WICl$_{3}$ in C2/m | r2SCAN+U+rVV10 | energy above hull 116 meV/atom | density 4.87 g/cm³
RuZn15 in P-6m2 | r²SCAN | colour CIELAB (L*) 83 | colour CIELAB (a*) -3 | colour CIELAB (b*) -5 | colour CIELAB (C*) 5